tetragonal Fe2PdB2 (iron palladium boride) (No. 127) by DFT-r2SCAN -> density of states within about 0.4 eV of the Fermi level 0.560 states/eV per atom, spin polarisation near the Fermi level -42.27 %, shear modulus (Hill average) 101.7 GPa, Young's modulus (Hill average) 263.4 GPa, elastic constant C11 372.2 GPa, elastic constant C12 164.4 GPa
tetragonal Ce-Zn-Al compound CeZn2Al2 (No. 139) by v2-sregTM -> net magnetic moment 0.17 μB per atom
rhombohedral Ca-Pd-Au compound CaPd3Au2 (No. 166) by DFT-PBEsol -> lowest optical phonon at the zone centre (negative if imaginary) 65.81 cm⁻¹
YZr2N3 (I4/mmm), (001) surface, 7.0 Å film by DFT-r2SCAN (remark: doubtful) -> work function 2.38 eV
cubic pyrochlore Ca2O7Ta2, Bi-on-Ta substitution, 1 in every 8 substituted by LAK (remark: doubtful: it includes the strain energy of another functional's geometry) -> substitution energy 8.59 eV
rhombohedral YTaN2 (yttrium tantalum nitride) (No. 166), (10-10) surface, film 4.6 angstroms in thickness by r2SCAN+SOC (remark: doubtful: it includes the strain energy of another functional's geometry) -> surface energy 2.16 J/m²
monoclinic TlInSe (thallium indium selenide) (No. 12), (100) surface, film 10.8 angstroms in thickness by DFT-r2SCAN -> electron affinity 3.32 eV
monoclinic FeBi2HfO6 (iron bismuth hafnium oxide) (No. 14), (010) surface, film 9.0 angstroms in thickness by DFT-r2SCAN -> electron affinity 3.27 eV
triclinic Cu3S2SbTe2 (No. 1) by DFT-PBEsol -> density of states within about 0.4 eV of the Fermi level 0.417 states/eV per atom, energy of mixing from Cu3SbS4 and Cu3SbTe4 in the I-42m structure 15.47 meV/atom
tetragonal Pd5SnGe (palladium tin germanide) (No. 123), Mg-on-Sn substitution, 1 in every 4 substituted by DFT-HSE06 -> substitution energy -0.09 eV
Mg3Zn2 (Immm), (100) surface, 8.8 Å film by DFT-HSE06 (remark: doubtful: it includes the strain energy of another functional's geometry) -> surface energy 0.85 J/m²
rhombohedral Ta-Nb-Pt compound Ta3Nb3Pt2 (No. 155) by vdW-DF-C09 (remark: doubtful: it includes the strain energy of another functional's geometry) -> formation energy -0.41 eV per atom
cubic Sc-Nb-Co compound ScNbCo4 (No. 216), neutral Sc monovacancy, 24-atom simulation cell, with respect to the elemental phases by DFT (LDA) (remark: doubtful: it includes the strain energy of another functional's geometry) -> formation energy 2.96 eV
In6GaP5As2 (Cm), Sb substituting for As (site 1 of 2), 1 in 6 by SOGGA11 (remark: doubtful: it includes the strain energy of another functional's geometry) -> substitution energy 0.71 eV
monoclinic Sc-Ni-Sn compound Sc3Ni8Sn (No. 8), neutral Ni monovacancy (site 1 of 4), cell size N_atoms = 36 by vdW-DF-C09 -> density of states within about 0.4 eV of the Fermi level 0.878 states/eV per atom
orthorhombic BaMgAuGe2 (barium magnesium gold germanide) (No. 22) by DFT-HSE06 -> density of states within about 0.4 eV of the Fermi level 0.239 states/eV per atom
CaY3 (P63/mmc), (0001) surface, 11.4 Å film by DFT (LDA) -> work function 2.41 eV
SrCuInS3 (Cmcm), neutral Sr vacancy, 36-atom cell, from the pure elements by DFT-HSE06 (remark: doubtful: it includes the strain energy of another functional's geometry) -> formation energy 6.41 eV
Sn2Si5Ge7 (P1) by vdW-DF3-opt1 -> calculated widest gap near the Fermi level 0.281 eV, calculated gap between filled and empty levels 0.281 eV
monoclinic Ca-Pd-Bi compound Ca2Pd2Bi (No. 15) by MS-PBEl (remark: doubtful: it includes the strain energy of another functional's geometry) -> formation energy -0.73 eV per atom
CoAl5 (P-3m1), (10-10) surface, 12.1 Å film by HISS -> net magnetic moment 0.22 μB per atom
tetragonal CHf4N4Zr (No. 107), O-on-N substitution (site 1 of 4), 1 in every 20 substituted by DFT-HSE06 -> density of states within about 0.4 eV of the Fermi level 0.226 states/eV per atom
tetragonal Mg-Cu-Zn compound Mg4CuZn (No. 97) by DFT-PBEsol (remark: doubtful) -> density of states within about 0.2 eV of the Fermi level 0.311 states/eV per atom
monoclinic GeMg2O8Si2(001) surface (No. 12), film 15.2 angstroms in thickness by DFT-PBEsol -> surface energy 1.55 J/m²
B20 AlPt (No. 198), Au-on-Pt substitution, 1 in every 32 substituted by DFT-HSE06 -> density of states within about 0.4 eV of the Fermi level 0.126 states/eV per atom
cubic V-Mn-Fe-Co compound VMnFeCo (No. 216) by DFT-r2SCAN (remark: doubtful) -> formation energy -0.22 eV per atom
rhombohedral Pd-Au-Sn compound Pd6AuSn12 (No. 148), neutral Au antisite on the Sn site (4-fold site), cell size N_atoms = 38 by DFT-HSE06 -> density of states within about 0.4 eV of the Fermi level 0.375 states/eV per atom
tetragonal Mg-Ag-Cu compound MgAg2Cu (No. 119) by OFR2 -> density of states within about 0.4 eV of the Fermi level 0.294 states/eV per atom
monoclinic In2SeTe (No. 8), As-on-Se substitution, 1 in every 9 substituted by r2SCAN+D3(BJ) -> lattice constant a 11.81 Å, lattice constant b 4.274 Å, lattice constant c 5.010 Å, mean distance from the doped site to its 3 nearest neighbours 2.676 Å, change in volume per atom 0.012 %
Pt7Cu5 (P4mm), Ag substituting for Cu (site 3 of 5), 5% Ag by DFT-PBEsol (remark: doubtful) -> density of states within about 0.4 eV of the Fermi level 1.054 states/eV per atom
Au-Sn-Bi compound Au3SnBi3, (10-11)-oriented film, slab thickness of about 14 Å, surface indexed in the ordered cell by DFT-HSE06 -> work function 4.06 eV
PdNiP (P4/nmm), (100) surface, 3.6 Å film by PBEsol+DMFT -> largest lasting moment of a d shell in the paramagnet 0.067 μB, largest instantaneous moment of a d shell 0.997 μB, mass enhancement of the quasiparticles 1.209